With rev-vdW-DF2//r2SCAN+rVV10, we obtain for the reaction [CH3O3S]* + HfCp(NMe2)3 → NMe2* + [CH3O3S]Hf(C5H5)(NMe2)2* (HfCp(NMe2)3 = (cyclopentadienyl)tris(dimethylamido)hafnium) at a full inhibitor layer of methanesulfonic acid (bound by MeSO3H → CH3SO3* + ½ H2; 5.7 per nm²) on bare Ru(0001) (1.57 nm² cell) (remark: not checked against measurements; from a constrained structure, not a true saddle; its electronic state is in doubt) a transition-state energy (relative to the separated reactants) of 6.07 eV and an activation barrier (from the adsorbed state) of 6.71 eV.

Calculations on the reaction Si-O + HBr → Si-Br + H-O of one molecule with one Si-O bond in Si2N2O glass (one representative site, d(Si–O) = 1.63 Å, ∠Si–O–Si = 135°, attacked Si bound to 2 O + 2 N, leaving O to 2 Si) with r2SCAN on r2SCAN+rVV10 geometries (remark: barely checked against measurements; a learned potential made the glass; probably about 0.2 eV too low, to judge by coupled cluster on molecules; the highest of 2 saddles) yield a transition-state energy (relative to the free gas and the empty glass) of 4.05 eV and an activation barrier (from the molecule's lowest state beside the bond) of 0.32 eV.